{"compound": "third transition state in the aqueous cleavage of the Si-O bond of Si(OSiH3)2(OH)-OH (a cluster model of SiO2) by HF with H3PO4", "system": "3 further explicit waters, etchant at 1 mol/L, its parts already together, associative path; at this point: Si-O breaks", "method": "B3LYP-D4/C-PCM", "Si–O_LG distance (LG: leaving group) [Å]": 2.288, "magnitude of the imaginary vibrational frequency [cm^-1]": 121}
{"compound": "Ti2CN", "space_group": "I41/amd", "system": "vacancy-mediated K diffusion, ordered alloy, substitutional on the Ti site, paired with a Ti vacancy", "method": "PBEsol on r²SCAN geometries", "remark": "not checked against measurements; activation energies built on it missed their lab check", "migration energy for three-dimensional diffusion [eV]": 5.19, "energy of the highest solute–vacancy exchange transition state above the lowest-energy solute–vacancy pair [eV]": 3.41}
{"compound": "an O dangling bond (backed by one Si) near the interface of SiO2 on the polar faces of 4H-SiC", "system": "3.3 Å into the amorphous SiO2 from interface 1, the Si face, (0001), of 4H-SiC against SiO2, total charge +1, reaction: among the atoms of O-H + H on an anion, a step that breaks Si-C, O-H and O-H and forms C-H and O-H", "method": "r²SCAN + harmonic transition-state theory", "remark": "one path at one site in one model; a more direct path may be much lower; an end point may not be fully relaxed; more than one step, with one saddle converged; the path dips below its end; only H's modes are counted; no tunnelling; the same calculation in HSE06 missed its lab check", "kr,H/kr,D at 125 °C": 4.3, "kr,H/kr,D at 400 °C": 2.5}
{"compound": "a free-standing (010) film of 6 cation layers cut from polar orthorhombic (Pca21) ZrO2", "system": "polar axis c, at -1.5% biaxial strain, bare", "method": "r²SCAN+rVV10", "remark": "not checked against measurements; it may have no barrier to the lower form; only metastable", "tensile (+) or compressive (−) surface stress along the cell's 5.01 Å axis [N/m]": -1.38, "surface stress perpendicular to the 5.01 Å cell edge (tensile positive) [N/m]": 1.67, "absolute in-plane shear surface stress parallel to the 5.01 Å cell edge [N/m]": 0.00}